First-principles data

| Crystal | Space group | Functional | Remark | Result | observed |
|---|---|---|---|---|---|
| beta-strontium carbodiimide | - | PBEsol | - | isotropic shear modulus μ (Hill approximation) 14.98 GPa; VRH Young's modulus 41.61 GPa; elastic constant C11 86.04 GPa; elastic constant C12 36.27 GPa; elastic constant C13 48.87 GPa | - |
| Ge₃PtS₄Se₂Te₂ | P1, no. 1 | PET-OMat-S+D3(BJ) (machine-learned potential) | - | isotropic shear modulus μ (Hill approximation) 12.54 GPa; VRH Young's modulus 33.10 GPa; Poisson's ratio (Hill) 0.319 | - |
| Hf2AuC | R3m | PET-OMAD-S (machine-learned potential) | - | isotropic shear modulus μ (Hill approximation) 60.84 GPa; VRH Young's modulus 161.3 GPa; elastic constant C11 235.9 GPa; elastic constant C12 103.4 GPa; elastic constant C13 113.6 GPa; elastic constant C33 258.7 GPa | - |
| AgCdCuGeS₄ | I-4, no. 82 | PET-MAD-S 1.6+D3(BJ) (machine-learned potential) | - | isotropic shear modulus μ (Hill approximation) 18.16 GPa; VRH Young's modulus 50.03 GPa; elastic constant C11 84.99 GPa; elastic constant C12 64.67 GPa; elastic constant C13 59.69 GPa; elastic constant C33 76.49 GPa | - |
| L12 AlCu₃ | Pm-3m, no. 221 | PET-OMAD-S (machine-learned potential) | - | isotropic shear modulus μ (Hill approximation) 51.27 GPa; VRH Young's modulus 136.7 GPa; relative energy E_rel (reference: Fm-3m structure) -11.95 meV atom⁻¹; Poisson's ratio (Hill) 0.333 | AlCu3 (bcc, Im-3m): Young's modulus 81.4 GPa (polycrystal, 873 K) |
| CuO₂SSi | Pmc2₁, no. 26 | HSE06+D3(BJ) | doubtful | isotropic shear modulus μ (Hill approximation) 24.91 GPa; VRH Young's modulus 62.95 GPa; highest Γ-point phonon frequency of the simulation cell 1031 cm^-1; Poisson's ratio (Hill) 0.264 | - |
| O₆OsRuSr | P312, no. 149 | PBEsol | - | isotropic shear modulus μ (Hill approximation) 37.52 GPa; VRH Young's modulus 100.1 GPa; highest Γ-point phonon frequency of the simulation cell 675.9 cm^-1; mixing energy relative to SrRu₂O₆ and SrOs₂O₆ in the P-31m structure -21.36 meV atom⁻¹; Poisson's ratio (Hill) 0.334; isotropic aggregate VP 4.845 km/s | - |
| sodium zinc antimonide (NaZnSb) | P-6m2, no. 187 | PBEsol | - | isotropic shear modulus μ (Hill approximation) 11.59 GPa; VRH Young's modulus 30.85 GPa; elastic constant C11 104.6 GPa; elastic constant C12 40.97 GPa; elastic constant C13 2.88 GPa; elastic constant C33 32.06 GPa | - |